formula & method & remark & result \\
\hline
melt-quenched amorphous Si0.247C0.753:H (7 at.% H, 2.629 g/cm3) & r2SCAN+rVV10 & a learned potential made the glass & isochoric specific heat capacity from harmonic phonons at 500 K 1.13 kJ/(kg K); isochoric specific heat capacity from harmonic phonons at 600 K 1.25 kJ/(kg K) \\
melt-quenched amorphous arsenic-antimony-tellurium (37 at.% As, 22 at.% Sb and 41 at.% Te) & r2SCAN+rVV10 & a learned potential made the glass & isochoric specific heat capacity from harmonic phonons at 500 K 0.231 kJ/(kg K); isochoric specific heat capacity from harmonic phonons at 600 K 0.231 kJ/(kg K) \\
amorphous Ta84La16 oxide & r2SCAN+rVV10 & a learned potential made the glass; this method failed its lab check; its conductivities tend to be low & harmonic (Allen-Feldman) thermal conductivity at 100 K 0.352 W m-1 K-1; harmonic (Allen-Feldman) thermal conductivity at 150 K 0.464 W m-1 K-1; harmonic (Allen-Feldman) thermal conductivity at 200 K 0.544 W m-1 K-1; harmonic (Allen-Feldman) thermal conductivity at 250 K 0.603 W m-1 K-1; harmonic (Allen-Feldman) thermal conductivity at 400 K 0.704 W m-1 K-1; harmonic (Allen-Feldman) thermal conductivity at 500 K 0.738 W m-1 K-1 \\
melt-quenched amorphous Si29.7Ca14O22.6N33.8 & r2SCAN+rVV10 & a learned potential made the glass; this method failed its lab check; its conductivities tend to be low & AF thermal conductivity at room temperature 0.993 W m-1 K-1; thermal diffusivity at room temperature 0.481 mm²/s \\
amorphous Si81Mg19 oxynitride with 69% N & r2SCAN+rVV10 & a learned potential made the glass; this method failed its lab check; its conductivities tend to be low & AF thermal conductivity at room temperature 1.26 W m-1 K-1; thermal diffusivity at room temperature 0.591 mm²/s \\
melt-quenched amorphous Si/B-doped Al2O3 (12 cation % Si and 9 cation % B) & r2SCAN with HSE06's shift & a learned potential made the glass & theoretical optical gap E_opt from Tauc extrapolation 5.963 eV; index of refraction at 633 nm 1.651 \\
melt-quenched amorphous antimony-selenium-sulfur (40 at.% Sb, 47 at.% Se and 13 at.% S) & r2SCAN+rVV10 & a learned potential made the glass & average Born effective charge of S -2.36 e; average Born effective charge of Sb 3.29 e; average Born effective charge of Se -2.15 e \\
melt-quenched amorphous In/Si-doped SnO2 (12 cation % In and 8 cation % Si) & r2SCAN+rVV10 & a learned potential made the glass; this method failed its lab check; its conductivities tend to be low & harmonic (Allen-Feldman) thermal conductivity at 600 K 0.873 W m-1 K-1 \\